Computed values

## gallium monoxide in Imm2
r2SCAN meta-GGA results
bulk modulus: 76 GPa